Calculated properties

formula & space group & functional & volume [Å^3/atom] \\
\hline
ordered Ga0.5Al0.5As & P3m1 & DFT-PBEsol & 22.8 \\
monoclinic indium(II) selenide & C2/m & DFT (LDA) & 24.7 \\
InAlO3 & Cc & SevenNet-0 (machine-learned potential) & 15.5 \\
InGa2Al2P5 & Imm2 & SevenNet-0+D3(BJ) (machine-learned potential) & 21.1 \\